compound & symmetry & method & d ln M/d ln V & inverse volume compressibility [GPa] \\
\hline
rhombohedral SrY$_2$Ni$_9$ & R-3m & DFT-r2SCAN & 2.01 & 129 \\
Sr4MnFe3O12 & Im-3m & r2SCAN+U & 0.49 & 157 \\
rhombohedral Hf$_3$Co$_4$Zn & R-3m & DFT-r2SCAN & 1.97 & 159 \\
tetragonal TaFeCo$_2$ & P4/mmm & DFT-r2SCAN & 0.95 & 235 \\
monoclinic FeSn & C2/m & DFT-r2SCAN & 0.83 & 86.3 \\
monoclinic Sr$_8$Mg$_2$Zn & C2/m & DFT-r2SCAN & 1.03 & 15.3 \\
tetragonal La$_5$Sn$_3$ & I4/mcm & DFT-r2SCAN & 1.28 & 43.5 \\
rhombohedral Zn$_2$MnAl$_3$S$_8$ & R-3m & DFT-r2SCAN & 0.39 & 91.8 \\